Simulation summary

Compound, Space group, System, Functional, Result
PbSrHf2O6, Fm-3m, -, SevenNet-0 (machine-learned potential), average volume per atom 14.3 Å³/atom
Sr2HfZrN4, C2/m, +1.5% uniaxial strain parallel to [100], PBE, calculated E_gap 0.25 eV
VCuBr2F, P2/m, -, PBEsol, "near-Fermi-level density of states (DOS, window half-width ≈ 0.2 eV) 0.518 states/eV per atom; spin polarization near EF 99.82 %; largest atomic spin magnetic moment 2.458 μB"
CdZnO2, P3m1, at 5 GPa, AM05, average volume per atom 13.5 Å³/atom